Computed values

HLE16 gives ordered Zn0.5Cd0.5SnP1.5As0.5 [P1] a calculated smallest direct gap of 0.839 eV.